Computed values

- Ti2Si2MoC5 (R3m), neutral C vacancy (V_C) (next to 1 Mo and 3 Si), cell size N_atoms = 40: HSE06 hybrid DFT DOS near EF (about ±0.4 eV) 0.174 states/eV per atom
- Ta13Nb3 (Amm2), neutral Ta vacancy (V_Ta) (site 5 of 7), cell size N_atoms = 32: r2SCAN meta-GGA (remark: doubtful) DOS near EF (about ±0.4 eV) 1.157 states/eV per atom
- Hf3ZrMn2 (P4/mmm), neutral Mn on the Hf site (Mn_Hf) (14-fold site), cell size N_atoms = 24: DFT (PBEsol) (remark: doubtful) DOS near EF (about ±0.4 eV) 1.220 states/eV per atom, spin polarization P close to the Fermi level -23.85 %, total magnetic moment per cell 1.305 μB, maximum local spin moment 2.707 μB
- Cu3Sn (P63/mmc): WC DOS near EF (about ±0.4 eV) 0.260 states/eV per atom
- Ca3InNSb2 (Immm), substitutional Si on the Sb site (Si_Sb), on 1 of 10 sublattice sites: r2SCAN+SOC DOS near EF (about ±0.4 eV) 0.252 states/eV per atom
- Zr4Ti3N7 (P-1), substitutional Fe on the Ti site (Fe_Ti) (site 2 of 2), on 1 of 6 sublattice sites: DFT (PBEsol) DOS near EF (about ±0.4 eV) 0.368 states/eV per atom, spin polarization P close to the Fermi level -9.67 %, total magnetic moment per cell 3.003 μB, maximum local spin moment 2.880 μB
- Zr8C4O (P-4m2), neutral Zr interstitial, 26-atom cell: r2SCAN meta-GGA DOS near EF (about ±0.4 eV) 0.527 states/eV per atom
- Y2ZrInC (P4/mmm), substitutional Cd on the In site (Cd_In), on 1 of 6 sublattice sites: DFT (PBEsol) DOS near EF (about ±0.4 eV) 0.476 states/eV per atom
- CaY3 (P63/mmc), Ba substituting for Ca, 1 in 6: r2SCAN meta-GGA DOS near EF (about ±0.4 eV) 1.729 states/eV per atom
- Co3NiAl4 (P4/mmm): DFT (PBEsol) DOS near EF (about ±0.4 eV) 0.502 states/eV per atom, maximum local spin moment 0.000 μB
- Pa3P4 (I-43d), substitutional Se on the P site (Se_P), on 1 of 16 sublattice sites: r2SCAN+SOC DOS near EF (about ±0.4 eV) 1.478 states/eV per atom
- YScIn6 (P4/mmm): r2SCAN+rVV10 DOS near EF (about ±0.4 eV) 0.398 states/eV per atom